Simulation summary

At the r2SCAN level, a (111)-oriented film of YbIn3 (thickness of about 8 Å, with substitution of the outermost In by Ga) shows a work function of 3.42 eV.
According to PET-OMat-S (machine-learned potential), AgTeI (C2/m) has an energy of formation of -0.23 eV per atom.
At the r2SCAN level, the (101) ZrCo2Ni4 surface (I4/mmm) (3.7 Å thick) shows a calculated band gap of 0.00 eV.
According to PBEsol+DMFT, K2NaCrH6 (Fm-3m) has a calculated band gap of 2.93 eV.
According to PBEsol, TaVPd10 (C2/m) has a density of states within about 0.4 eV of the Fermi level of 0.806 states/eV per atom, a spin polarisation near the Fermi level of 17.78 %, a largest spin moment on one atom of 0.884 μB and an energy of mixing from VPd5 and TaPd5 in the Cmmm structure of -0.170 meV/atom.
According to LDA, a (001) film of LaCuIn2 (about 11 Å thick (on the ordered crystal's own axes), with Ga for the outermost In) has a work function of 4.10 eV.
At the HSE06 level, a (100)-oriented film of ZrIrSi (~13 Å thick) shows a work function of 4.91 eV.
According to HSE06, Sc3Ga (Pm-3m) has a calculated band gap of 0.00 eV.